Simulation summary

ωB97M-V//r²SCAN+rVV10 gives the reaction N-H* + Ta(NtBu)(NEt2)3 → N-Ta(NtBu)(NEt2)2* + HNEt2 (first ligand exchange) on β-Si<sub>3</sub>N<sub>4</sub> (0001) surface with NH<sub>2</sub> and NH densities of 6.0 and 6.0 nm⁻², respectively (lateral cell area of 1.50 nm²) (remark: not checked against measurements) a precursor-state adsorption energy before reaction (negative = bound) of -1.13 eV, a net reaction energy including product desorption, from separated reactants to separated products of -0.72 eV, a ΔE<sub>rxn</sub> from the separated reactants to the separated products, at the most favourable site found of -0.86 eV and a reaction energy from separated reactants to adsorbed products, before desorption of -0.41 eV. HISS gives an O vacancy with added S near the interface of amorphous Al2O3 on bixbyite In2O3(001) (0.0 Å into the bixbyite In2O3 from interface 1) (remark: one site in one model; not checked against measurements) an energy gain on capture of a free S atom (positive if bound) without change of the charge state 0 of 5.20 eV, a S binding energy (relative to the isolated atom, positive means bound) with the electron chemical potential at the VBM of In<sub>2</sub>O<sub>3</sub> (bixbyite) of -0.63 eV, a binding energy relative to an isolated S atom with the Fermi level at midgap of bixbyite In<sub>2</sub>O<sub>3</sub> (positive = bound) of 2.92 eV and a binding energy relative to an isolated S atom with the Fermi level at the conduction band minimum of bixbyite In<sub>2</sub>O<sub>3</sub> (positive = bound) of 5.20 eV. HSE06 on r²SCAN geometries gives an O atom (bonded to 3 In and 1 Zn; 2.49 Å from the defect) at an O vacancy (charge +2; the missing O was bonded to 3 In and 1 Zn; nearest metals In at 2.2 Å, Zn at 2.3 Å, In at 2.4 Å, In at 2.6 Å and Ga at 3.1 Å) in InGaZnO<sub>4</sub> in the amorphous phase (remark: such values missed their lab check; a learned potential made the glass) a ¹⁷O C_Q of 2.97 MHz. HSE06 predicts that Al_S point defect in suspended monolayer 2H-WS<sub>2</sub> (remark: not checked against measurements) has a formation energy when neutral (from fcc Al and α-S) of 4.16 eV. LAK predicts that SnRhHf in P-62c, hexagonal (after r2SCAN structural relaxation) has an average Fermi velocity of 2.81 ×10⁵ m/s. optB88-vdW//rev-vdW-DF2 predicts that CH3CCHCCH3 adsorbed on Co/Si-terminated CoSi(100) (remark: the same calculation in rev-vdW-DF2 missed its lab check) has an E<sub>form</sub> using CH<sub>4</sub> gas and H<sub>2</sub> gas as references of 4.44 eV. LAK on r²SCAN geometries gives an In atom (neighbours O at 2.09, 2.14, 2.20, 2.24, 2.24 and 2.34 Å; nearest metal Ga at 2.95 Å; 4.74 Å from the defect) at an O vacancy (charge +1; the missing O was bonded to 1 In, 1 Ga and 1 Zn; nearest metals Ga at 1.9 Å, Zn at 2.0 Å, In at 2.6 Å, In at 3.1 Å and Ga at 3.4 Å) in a-In–Ga–Zn–O with cation ratio In:Ga:Zn = 1:2:1 (remark: a learned potential made the glass; this form is never the stable one in HSE06) a s-orbital spin population in the atom's PAW sphere of 0.005 electrons, an atomic p spin population (PAW sphere) of 0.002 electrons and a d-orbital spin population in the atom's PAW sphere of 0.000 electrons. RPBE//rev-vdW-DF2 gives Al(CH3CH(CH2)CH3)3 adsorbed on Al/Ni-terminated NiAl(110) precovered with 7.3 CO per nm² (lateral cell area: 1.64 nm²) (remark: the same calculation in rev-vdW-DF2 missed its lab check on clean surfaces; it may split as it lands) an adsorption energy ΔE<sub>ads</sub> (exothermic negative) of 1.07 eV. r²SCAN+rVV10 predicts that a substrate-free HfO<sub>2</sub> film 8 cation layers thick, cut parallel to the (110) plane of the monoclinic P21/c crystal (each face with 1 O exchanged for NH per 38 Å²) (remark: not checked against measurements) has an ECoN in cation layer 1 from the surface (mean of both sides) of 5.3, an ECoN in cation layer 2 from the surface (mean of both sides) of 6.5, an ECoN in cation layer 3 from the surface (mean of both sides) of 6.7 and an ECoN in cation layer 4 from the surface (mean of both sides) of 6.7. r²SCAN+rVV10 gives a C atom (in C8H18N2W; bonded to N and 3 C; one of 2 alike) of the adsorbed product of the step O-H* + O-W(NtBu)2(NMe2)* → (O)2W(NtBu)2* + HNMe2 (earlier: W(NtBu)2(NMe2)2 binds at O-H and loses NMe2 as HNMe2) on a-SiO<sub>2</sub> (4.1 OH/nm²) (coverage = 0.69/nm2) (remark: one small patch, and a learned potential made the glass; the surface is metastable, as it has a lower form; the product may have lower forms) a C–N bond length of 1.45 Å, an interatomic distance between bonded C atoms of 1.53 Å and a perpendicular height above the outermost heavy atom of the adsorbate-free substrate of -0.1 Å. r²SCAN on HSE06 geometries gives fluorine in an interstitial position in hexagonal GaN (charge 0, spin 1/2, about Cs symmetry, nucleus: Ga with 4 N at 1.93 to 1.95 Å, 4.1 Å from the atom with the most spin, mean of 2 alike) (remark: this charge is never the stable one; the sign means little, as η is near 1) an e²qQ/h for ⁶⁹Ga of -1.38 MHz. LAK on r²SCAN geometries gives an O atom (bonded to 3 In and 1 Zn; 3.93 Å from the defect) at interstitial H (charge -1; as a hydroxyl; nearest metals In at 2.6 Å, In at 2.7 Å, In at 3.0 Å, Zn at 3.0 Å and In at 3.2 Å) in a-In–Ga–Zn–O with cation ratio In:Ga:Zn = 4:2:3 (remark: such values missed their lab check; a learned potential made the glass; metals trap two of the electrons, and in HSE06 such forms are almost never as stable as charge +1; the sign means little, as η is near 1) a ¹⁷O C_Q of -1.90 MHz. ωB97X-D3(BJ) gives gaseous AlH3(AsH3)⁺ (doublet, cation of: (arsine)trihydridoaluminium) a ZPE of 1.172 eV, a lowest vibrational frequency in the harmonic approximation of 73 cm-1 and a highest normal-mode frequency (harmonic) of 2396 cm-1. PBEsol ΔSCF on r²SCAN+rVV10 geometries predicts that an F atom (bonded to 3 Ru of the surface) of the adsorbed product of the step MoF6 → MoF5* + F* on pristine ruthenium (0001) substrate (coverage = 0.99/nm2) (remark: not checked against measurements; the product may have lower forms) has a F 1s binding energy plus the adsorbate-free surface's work function minus the 1s binding energy of F bonded to Mo in gaseous MoF<sub>6</sub> of -4.59 eV. transition-state theory on r²SCAN+rVV10 predicts that the reaction Ge2H6 → GeH2(GeH3)* + H* on clean germanium (100) surface with p(2×2) ordering of buckled dimers (at a gas pressure of 10 Pa, in a 1.28 nm² simulation cell) (remark: this method missed its lab check on sticking probabilities; a lower path may exist; the product can fall back, so it assumes a further step that takes 1 s; with estimated vibrations) has a lg(r<sub>net</sub> / s⁻¹) per site, competing pathways excluded, T = 150 °C of 3.3, a lg(r<sub>net</sub> / s⁻¹) per site, competing pathways excluded, T = 250 °C of 3.1, a lg(r<sub>net</sub> / s⁻¹) per site, competing pathways excluded, T = 350 °C of 2.1 and a lg(r<sub>net</sub> / s⁻¹) per site, competing pathways excluded, T = 450 °C of 0.4. r²SCAN molecular dynamics predicts that the recoil ejection of SiF from the surface of H-passivated Si(111) (one H per top-layer Si) after substitution of F for H at 5.2 nm⁻² (T = 0 K, supercell area 1.15 nm², one trajectory following a 7.459 eV outward normal recoil of the whole SiF species, with its Si atom 1.62 Å deeper than the topmost atom and 3 Si–Si bonds to the surface) has a normal kinetic energy of SiF at 10.3 fs of 6.38 eV, a normal kinetic energy of SiF at 20.8 fs of 4.25 eV, a normal kinetic energy of SiF at 34.3 fs of 2.24 eV, a normal kinetic energy of SiF at 52.3 fs of 1.44 eV, a normal kinetic energy of SiF at 76.3 fs of 0.88 eV and a normal kinetic energy of SiF at 106.3 fs of 0.49 eV. harmonic transition-state theory on rev-vdW-DF2 gives bond cleavage in Mo(NH<sub>2</sub>)* yielding Mo(NH)* and H* on the Mo/N-terminated (001) facet of β-phase Mo<sub>2</sub>N (remark: this method missed its lab check on barriers; the program warned about an electronic state) a log10 of the site-normalized backward rate constant in s⁻¹ at unit coverages, 300 °C of 2.3. PBEsol gives disorder due to antisite defects in AlCu<sub>3</sub> in Pmmn, orthorhombic (LRO parameter 0.75, ordered = 1, random = 0) a root mean square deviation (RMSD) of atomic positions from the lattice sites of 0.06 Å and a largest principal strain against the perfect crystal at equal volume (in any cell, uncertain by up to 2 points) of 0.4 %. r²SCAN + a Boltzmann size-effect model predicts that V in Im-3m, cubic ((110)-oriented single crystal, current in the (110) plane at 90° to [1-11], completely diffuse boundary scattering at the surfaces) (remark: not checked against measurements; the mean free path is too short for Boltzmann transport to be reliable) has a line resistivity at 295 K (5 nm CD, aspect ratio 1) of 35.9 μΩ-cm, a line resistivity at 295 K (10 nm CD, aspect ratio 1) of 32.5 μΩ-cm and a line resistivity at 295 K (20 nm CD, aspect ratio 1) of 31.0 μΩ-cm. HSE06+rVV10 on r²SCAN+rVV10 geometries gives lone gallium atom on a free-standing one-layer 1H-MoSe<sub>2</sub> membrane with one missing Se atom in the top face (remark: the same calculation in r2SCAN+rVV10 missed its lab check) an E<sub>sheet</sub> + E<sub>free</sub> atom − E<sub>sheet</sub>+atom at the most stable site of 3.04 eV, a ΔE<sub>TS</sub> for atom permeation, referenced to the gas-phase atom of 0.77 eV, an energy change from an adatom on the pristine sheet to the most stable site of -1.69 eV and a transition-state energy for passing through the sheet, relative to an adatom on the pristine sheet of 2.12 eV. r²SCAN+rVV10 gives a single Mo adatom on one layer of pseudomorphic Cu on Rh(111) (remark: not checked against measurements; the adatom is metastable, as it's lower once it enters or rearranges the surface; it may sink or react before it hops; it's partly embedded in the top layer; the program warned about an electronic state; the slab's magnetism may be an artefact; the added element's arrangement is assumed) an activation energy for adatom exchange with a surface atom of 0.112 eV. RPBE//rev-vdW-DF2 gives SiBr<sub>3</sub>N(CH<sub>3</sub>)<sub>2</sub>_ads → SiBr<sub>2</sub>N(CH<sub>3</sub>)<sub>2</sub>_ads + Br_ads on silicon-terminated NbSi<sub>2</sub>(10-12) an E<sub>a</sub>,app (from the gas-phase reactant) of 1.00 eV. CCSD(T)//ωB97X-D3(BJ) predicts that the gas-phase dissociative ionization e⁻ + GeH(OMe)2 → Ge(OMe)2⁺ (rearranged) + H + 2 e⁻ (remark: not checked against measurements) has a 0 K thermochemical threshold energy of 10.08 eV. RPBE//rev-vdW-DF2 predicts that SiCl adsorbed on the Si-terminated (112) surface of tetragonal MoSi<sub>2</sub> precovered with Si at 4.8 nm⁻² (lateral cell area: 1.24 nm²) (remark: the same calculation in rev-vdW-DF2 missed its lab check on clean surfaces) has a reaction energy to form it from the gases SiH<sub>4</sub>, HCl and H<sub>2</sub> of -1.02 eV. r²SCAN+rVV10 predicts that wurtzite Al<sub>0.67</sub>Sc<sub>0.33</sub>N doped with 8.33% Y on the cation sites ((0001) film with ε<sub>xx</sub> = ε<sub>yy</sub> = 0% in the film plane, one Al<sub>28</sub>Sc<sub>16</sub>Y<sub>4</sub>N<sub>48</sub> SQS supercell, all dipoles reversed together via the layered hexagonal structure) (remark: not checked against measurements) has a polarization switching barrier of 223.3 meV per formula unit and an energy of the switched state referenced to the as-built state, dopants staying on the same sites of 4.4 meV per formula unit. LAK with a full core hole on r²SCAN geometries predicts that an O atom (neighbours Ga at 1.83 Å (which has 4 O), Ga at 1.99 Å (5 O), Ga at 2.09 Å (5 O), Ga at 2.09 Å (5 O)) in Ga<sub>2</sub>O<sub>3</sub> in the amorphous phase (melt-quench model no. 3, without defects, 1 eV smearing, energy calibration from the experimental ZnO peak position) (remark: such values missed their lab check; a learned potential made the glass) has an oxygen K-edge XAS onset (0.25 Mb cross-section threshold) of 533.07 eV, an O K-edge XAS centroid (528–548 eV) of 539.07 eV, an energy of the 1st of 2 peaks in the oxygen K-edge X-ray absorption spectrum of 534.8 eV and an O K-edge photoabsorption peak location (no. 2 of 2) of 538.2 eV. r²SCAN predicts that molybdenum in an interstitial position in corundum (Al<sub>2</sub>O<sub>3</sub>) (remark: the guest may have taken a host atom's site) has a d<sub>NN</sub>(Mo–O) at q = +5 of 1.83 Å, a d<sub>NN</sub>(Mo–O) at q = +4 of 1.88 Å and a d<sub>NN</sub>(Mo–O) at q = +3 of 2.00 Å. HSE06 ΔSCF on r²SCAN geometries predicts that a Ga atom (with a share of the trapped electrons; neighbours O at 1.87, 1.91 and 1.95 Å; nearest metal In at 2.63 Å; 1.64 Å from the defect) at an O vacancy holding one H (charge -1; as H on metal; the missing O was bonded to 2 In and 2 Zn; nearest metals Ga at 1.6 Å, In at 1.6 Å, Zn at 2.1 Å, Ga at 3.2 Å and Zn at 3.4 Å) in a-In–Ga–Zn–O with cation ratio In:Ga:Zn = 3:1:1 (remark: not checked against measurements; a learned potential made the glass; it may ionize in a larger cell; metals trap two of the electrons, and in HSE06 such forms are almost never as stable as charge +1; without the cell's charged background, about 0.2 eV higher per unit of positive charge) has an E<sub>B</sub>(Ga 2p) − ⟨E<sub>B</sub>(Ga 2p, defect-free film)⟩ of -0.41 eV. rev-vdW-DF2 predicts that the reaction 2 NbOCl<sub>3</sub>(s) = Nb<sub>2</sub>Cl<sub>6</sub>O<sub>2</sub>(g) (chain polymer in P-421m, Z(primitive) = 4) (remark: this method missed its lab check on differences between like compounds; probably too high, as the crystal has no thermal expansion or disorder; the crystal's vibrations may need more k-points) has a S<sub>gas</sub> − S<sub>solid</sub> at 298 K and 1 bar of 258 J/(mol K). one-shot HSE06 on r²SCAN+rVV10 orbitals and geometries gives a free-standing (-101) film of 8 cation layers cut from monoclinic (P21/c) Hf0.5Zr0.5O2 (Hf and Zr in alternate planes, with 1 × (3 O replaced by 2 N) on each face per 35 Å² cell) (remark: not checked against measurements) an E<sub>surf</sub> (mean of both faces, relative to the crystal and free NH3 and H2O at 0 K) of 3.23 J m⁻², an energy measured from bulk monoclinic (P21/c) and reservoirs of free NH<sub>3</sub> and H<sub>2</sub>O at 0 K of 881.5 meV per cation, a ΔE<sub>rxn</sub> for the bare film reacting with NH<sub>3</sub> to release H<sub>2</sub>O, per 3 O exchanged for 2 N (negative = exothermic) of 3.959 eV and a shift in bulk-based ionization potential from the bare-slab value (averaged over both surfaces) of 0.27 eV. r²SCAN gives filled skutterudite Fe<sub>4</sub>LaP<sub>12</sub> (after r2SCAN structural relaxation) a ρ₀λ product (constant mean free path approximation) of 36.2 ×10⁻¹⁶ Ω m². LDA predicts that wurtzite Zn0.67Mg0.33O with Hf on 4.17% of the cation sites and compensating vacancies on 4.17% of the cation sites (stress-free, one quasi-random Zn28Mg16Hf2O48 cell) (remark: not checked against measurements) has a lattice parameter a of 3.256 Å and a lattice constant c of 4.953 Å.